Calculated properties

crystal & space group & system & functional & remark & result \\
\hline
hydrogenated a-Si containing 10 atomic percent hydrogen (represented by H12Si108) & - & reaction Si-Si + CH3OH → Si-OCH3 + H-Si of one molecule with one Si-Si bond, for a typical Si–Si bond of 2.38 Å, with 4 Si neighbors on the attacked atom and 4 on the leaving atom, whose other bonds make angles of 96°, 110° and 131° with this bond & PBE0-D3(BJ) on r²SCAN+rVV10 geometries & a learned potential made the glass; the highest of 2 saddles & theoretical gap of the cell at Γ (at the transition state) 2.08 eV \\
O-precovered Ru(0001) (0.25 ML, hcp sites, 2×2) & - & surface O atom (bonded to 3 Ru, and to W of the adsorbate; level with the adsorbate-free surface's top heavy atom) beside intact adsorbed WOCl4, adsorbate coverage of 0.99 per nm² & r²SCAN ΔSCF on r²SCAN+rVV10 geometries & its lab check passed, but had no case like this; at best metastable, as a reacted form is lower & core-level O 1s binding energy (from the Fermi level, calibrated to one measured line) 531.04 eV \\
SiO2 on Si(001) & - & Si dangling bond (backed by three Si, a centre of the Pb family) near the interface, 0.9 Å into the Si from interface 1, total charge 0, reaction: Si-Cl + H2O → Si-OH + HCl & hybrid DFT (HSE06) & one path at one site in one model; more than one step, with one saddle converged; not checked against measurements & forward barrier 1.61 eV \\
monoclinic HfO2 & P21/c & F on O's site next to Mg on Hf's site, charge 0, spin 1/2, on the O site with 3 Hf at a mean 2.08 Å, about C1 symmetry, nucleus: F with 1 Mg at 2.07 Å and 2 Hf at 2.14 to 2.23 Å, part of the defect, 2.72 Å from the atom with the most spin & PBEsol on HSE06 geometries & this charge is never the stable one; in a test radical the isotropic part was over 25% off the all-electron value & isotropic ¹⁹F hyperfine coupling a 1.75 MHz; axial ¹⁹F hyperfine coupling b (A∥ = a + 2b) 6.88 MHz \\
InGaZnO4 (IGZO) & P2/m & Zn-site Al next to interstitial O, ordered cation arrangement, net magnetization 0 μB (q = +1), 1 μB (q = 0), local-minimum rather than ground-state structure for q = +1 & hybrid DFT (HSE06) & a lower electronic state was found; one charge is never the lowest (negative U); from an extrapolated curve; such values missed their lab check & relaxation energy (charge 0, from the geometry of charge +1) 3.88 eV \\
O3 adsorbed on fluorinated α-Al2O3(1-102), with 8.2 terminal F and 8.2 bridging F per nm² & - & coverage 0.82 per nm², intact & r²SCAN+rVV10 & the surface is metastable, as it has a lower form; a bond of the surface opens & net Bader charge on the adsorbate 0.03 e; vacuum level shift on adsorption -1.83 eV \\
BN (boron nitride) & F-43m & H interstitial, net magnetization 1 μB (q = 0), 0 μB (q = -1), metastable geometry for q = -1 & hybrid DFT (HSE06) & such barriers missed their lab check, and real ones can be far lower & classical capture barrier from the configuration-coordinate curves (electron capture at charge 0) 0.04 eV; Marcus capture barrier (electron capture at charge 0) 0.04 eV \\
NO coadsorbed with EtCp on Ir(111) (EtCp preadsorbed at 1.9 nm⁻²) & - & lateral cell area: 1.61 nm² & rev-vdW-DF2 & this method missed its lab check on clean surfaces; the layer rearranges into a lower form than its reference; the clean surface's cell may differ in width & change in adsorption energy from the clean surface (positive if weaker) -0.09 eV \\
the aqueous cleavage of the Si-O bond of Si(GeH3)3-OH (a cluster model of SiGe) by HF2⁻ & - & 3 further explicit waters, etchant at 1 mol/L, associative path & PBE0-D3(BJ)/SMD//B3LYP-D4 & this method missed its lab check & Gibbs energy barrier at 25 °C (largest rise from the reactants or any minimum reached first) 56.8 kJ/mol; log10 of the Eyring rate per bond in s⁻¹ (25 °C, 1 mol/L of etchant) 2.8 \\
4H-silicon carbide & - & C-site Be, 4H polytype, charge +3, spin 1/2, on the quasi-cubic site of C, about C1 symmetry, nucleus: Si with 3 C at 1.85 to 1.88 Å, with the most spin & hybrid DFT (HSE06) & the isotropic part lacks core polarization & principal ²⁹Si hyperfine value (smallest in size) -119 MHz; principal ²⁹Si hyperfine value (middle in size) -121 MHz; principal ²⁹Si hyperfine value (largest in size) -203 MHz \\
gaseous MoSCl4 & - & name: tetrachlorosulfidomolybdenum & binary-encounter-Bethe (BEB) theory on G0W0 levels//ωB97X-D3(BJ) & not checked against measurements & electron-impact ionization rate coefficient (Maxwellian electrons, kT = 2 eV) 4.8e-16 m³/s; electron-impact ionization rate coefficient (Maxwellian electrons, kT = 3 eV) 4.5e-15 m³/s; electron-impact ionization rate coefficient (Maxwellian electrons, kT = 5 eV) 3.1e-14 m³/s; electron-impact ionization rate coefficient (Maxwellian electrons, kT = 10 eV) 1.6e-13 m³/s \\
CO on zinc-blende ZnS(110) with one H2S per top Zn, two thirds molecular and one third as SH + H & - & intact molecule, surface coverage 0.82 nm^-2 & r²SCAN+rVV10 & the surface is metastable, as it has a lower form & net Bader charge on the adsorbate -0.01 e; vacuum level shift on adsorption -0.01 eV \\
the product complex of the gas-phase ligand exchange TaHI4 + AlH3 → TaH2I3 + AlH2I & - & singlet & PBE0-D3(BJ)//ωB97X-D3(BJ) & not checked against measurements & enthalpy at 298 K relative to the separated reactants -142.8 kJ/mol \\
zinc-blende gallium antimonide & F-43m & Sb vacancy next to a H interstitial, charge 0, Cs symmetry, local vibrational mode: the highest of 3, mainly a stretch of Ga-H & DFT (r2SCAN) & - & isotope shift of the harmonic wavenumber (D in place of the defect's H) -524.9 cm-1; harmonic H/D wavenumber ratio (D in place of the defect's H) 1.404 \\
near-interfacial oxygen vacancy in the HfSiO4/Si(001) system & - & 2.7 Å into the amorphous HfSiO4 from interface 1, the upper (001) face of Si against HfSiO4, total charge 0, reaction: the O vacancy + H2 → 2 H on its cations & DFT (r2SCAN) & one path at one site in one model; the end differs between HSE06 and r2SCAN; only H's modes are counted; not checked against measurements & zero-point correction to the forward barrier (with hydrogen) -0.047 eV; zero-point correction to the forward barrier (with deuterium) -0.033 eV; zero-point correction to the reverse barrier (with hydrogen) -0.111 eV; zero-point correction to the reverse barrier (with deuterium) -0.079 eV; zero-point correction to the reaction energy (with hydrogen) 0.064 eV; zero-point correction to the reaction energy (with deuterium) 0.046 eV \\
amorphous In-Ga-Zn-O (In:Ga:Zn = 3:2:1) & - & O atom (neighbours Ga at 1.85 Å (which has 4 O), Ga at 2.00 Å (4 O), In at 2.21 Å (6 O), In at 2.32 Å (5 O); 3.21 Å from the defect) at interstitial H (charge -1; as H on metal; nearest metals In at 1.8 Å, In at 1.9 Å, Ga at 2.9 Å, Ga at 3.0 Å and Ga at 3.1 Å) & LAK ΔSCF on r²SCAN geometries & not checked against measurements; a learned potential made the glass; usually not the lowest form at this charge; includes a lasting rearrangement of the glass; without the cell's charged background, about 0.2 eV higher per unit of positive charge & core-level O 1s binding-energy shift (relative to its element's mean in the defect-free film) 0.43 eV \\
Si dangling bond back-bonded to two O and one Ge near the SiO2/Ge(001) interface & - & 1.1 Å into the amorphous SiO2 from interface 2, total charge 0, reaction: Si• + NH3 → Si-NH2 + H & DFT (r2SCAN) & one path at one site in one model; the bonds that change differ from those named; the released atom ends up bonded, not free; the products have a lower arrangement; not checked against measurements & reverse barrier 0.32 eV \\
H interstitial in an amorphous In-W mixed oxide (In:W = 5:1 by moles of metal) & - & realization no. 5 of the 165-atom cell & hybrid DFT (HSE06) & a learned potential made the glass; not checked against measurements; the RPA puts such levels lower in energy & transition level below conduction band (+1/-1, between each charge's most stable site, counting only the hydride at -1) -0.57 eV; transition level below conduction band (+1/-1, between each charge's most stable site) -0.25 eV \\
TeO2 in the amorphous state & - & reaction Te-O + H2O → Te-OH + H-O of one molecule with one Te-O bond, single 2.13 Å bond picked for low TS energy, attacked Te 4-fold coordinated by O, leaving O 2-fold coordinated by Te, bond angle at that O 112° & transition-state theory on r²SCAN+rVV10 & not checked against measurements; a learned potential made the glass; other bonds change too; includes the molecule's move from another atom, where it may react more easily; a higher saddle may lie on the way; no tunnelling or back reaction & log10 of the prefactor in s⁻¹ (including the zero-point term, 25 °C) 14.1; log10 of the rate constant in s⁻¹ (once the molecule is beside the bond, 400 °C) 8.6; log10 of the prefactor in s⁻¹ (including the zero-point term, 400 °C) 13.5; log10 of the rate constant in s⁻¹ (once the molecule is beside the bond, 900 °C) 10.6; log10 of the prefactor in s⁻¹ (including the zero-point term, 900 °C) 13.4 \\
SiO2 (amorphous, OH coverage 4.1 nm⁻²) & - & reaction O-H* + O-GeBr3* → (O)2GeBr2* + HBr (later ligand exchange; following O-H* + GeBr4 → O-GeBr3* + HBr; the grafted Ge is bonded to one O of the surface), lateral cell size 1.45 nm² & r²SCAN+rVV10 & not checked against measurements; one patch of a glass that a learned potential made & reaction energy (to the separated products) 0.97 eV; reaction energy (to the adsorbed products, before desorption) 0.72 eV; desorption energy of the gaseous product 0.25 eV \\
ordered Hf0.5Zr0.5O2 & Pc & O-site N next to Zr-site Y, polar orthorhombic phase, alternating Hf/Zr (001) layers, charge state +1, S = 1/2, O site coordinated by 2 Hf and 1 Zr (average distance 2.11 Å), approximately C1 symmetry & DD-PBE0 on HSE06 geometries & - & net spin on all the Hf atoms 0.01 electrons; net spin on all the N atoms 0.66 electrons; net spin on all the O atoms 0.30 electrons; net spin on all the Y atoms 0.02 electrons; net spin on all the Zr atoms 0.01 electrons \\
H-capped Si(110) (one H per top Si) after extra H uptake of 3.2 per nm² & - & recoil ejection of H from the surface, outermost H coordinated to 1 Si of the surface, one run after a 4.327 eV kick straight out along the normal, lateral cell area 1.25 nm², 0 K & r²SCAN molecular dynamics & - & rise of the H (at 1.93 fs) 0.54 Å; rise of the H (at 4.21 fs) 1.06 Å; rise of the H (at 7.22 fs) 1.55 Å; rise of the H (at 11.19 fs) 2.01 Å; rise of the H (at 17.86 fs) 2.55 Å \\
gaseous ZrOBr & - & name: bromooxozirconium & binary-encounter-Bethe (BEB) theory on G0W0 levels//ωB97X-D3(BJ) & not checked against measurements & peak total electron-impact ionization cross section 11.5 Å²; electron energy at the peak of the ionization cross section 66 eV \\
rutile stannic oxide & P4_2/mnm & Ni interstitial, charge state +2, 2 unpaired electrons, free-carrier scattering neglected, directionally averaged & r²SCAN + T-matrix and Boltzmann transport & this method missed its lab check on dopants that give free carriers; the defect's scattering is probably a little low; leaves out scattering by the defect's spin or reorientation & threshold defect concentration (lowering the lattice thermal conductivity at 300 K by 10%) 2.1e+19 cm⁻³; threshold defect concentration (lowering the lattice thermal conductivity at 300 K by 50%) 3.1e+20 cm⁻³ \\